Simulation summary

| crystal | symmetry | system | functional | remark | result |
|---|---|---|---|---|---|
| hexagonal Al3Ni2Lu | P6/mmm | - | PBE | - | maximum site-projected spin moment 0.000 Bohr magnetons |
| triclinic C6H6Cl6FeO9Ru2 | P-1 | - | optB88-vdW | - | maximum site-projected spin moment 3.526 Bohr magnetons |
| FeCoC | P2/m | spins up-down-up-down | WC | - | maximum site-projected spin moment 1.554 Bohr magnetons; total energy with respect to the ferromagnetically initialised state 75.05 meV per Fe atom |
| orthorhombic NiNO2F6 | Cmmm | - | HSE06+D3(BJ) | - | maximum site-projected spin moment 0.354 Bohr magnetons |
| rhombohedral AgMoCl6 | R-3 | uniaxially strained by -1% along [1-100] | HISS | - | maximum site-projected spin moment 0.807 Bohr magnetons |
| monoclinic Sn2MoHfSe8 | C2/m | biaxially strained by -2.25% in the (010) plane, cell otherwise fixed | HSE06 | - | maximum site-projected spin moment 1.739 Bohr magnetons |
| Ca2CuF8 | C2/m | +3% biaxial strain in the (010) plane, other dimensions held | PBEsol | - | maximum site-projected spin moment 0.495 Bohr magnetons; strain energy per atom 10.36 meV/atom; avg. in-plane stress (+ = tension) 4.693 GPa |
| monoclinic V3Mg2O8 | C2/m | -3% equibiaxial strain in (001) | r2SCAN | - | maximum site-projected spin moment 0.976 Bohr magnetons; strain energy per atom 15.05 meV/atom; avg. in-plane stress (+ = tension) -7.423 GPa |
| tetragonal CrPbF6 | I4/m | - | r2SCAN | doubtful | maximum site-projected spin moment 1.728 Bohr magnetons |
| monoclinic V2ZrTe4 | C2/m | - | HSE06 | - | maximum site-projected spin moment 2.378 Bohr magnetons |
| monoclinic Nb2VAlO8 | Cm | ↑↓↑↓ spin stacking of (001) planes | PBEsol | - | maximum site-projected spin moment 1.652 Bohr magnetons; ΔE with respect to the FM-initialized state 1.15 meV per V atom |
| monoclinic PdFeSe4 | C2/m | 120° magnetic spiral | rev-vdW-DF2 | - | maximum site-projected spin moment 1.180 Bohr magnetons |
| orthorhombic Al2FeLa3O9 | Cmmm | uniaxially strained by +1.6% along [010] | r2SCAN | - | maximum site-projected spin moment 4.125 Bohr magnetons; strain energy per atom 2.686 meV/atom; uniaxial tensile stress (negative in compression) 4.975 GPa |
| cubic AlCoMn2 | F-43m | biaxially strained by +1.5% in the (110) plane, cell otherwise fixed | HSE06 | - | maximum site-projected spin moment 3.755 Bohr magnetons |
| FeNiF6 | R-3 | on the lattice of FePdF6 | LDA | - | maximum site-projected spin moment 3.539 Bohr magnetons |
| tetragonal FeSbO4 | I41md | - | r2SCAN | doubtful: a missing or small moment may come from starting with too little spin, or none | maximum site-projected spin moment 2.831 Bohr magnetons; median energy of optical excitations 1.558 eV |